First-principles data

Calculations on Mn<sub>3</sub>Ni [Pm-3m, cubic] with r2SCAN (remark: doubtful) yield a mean Fermi velocity of 2.941 10⁵ m/s.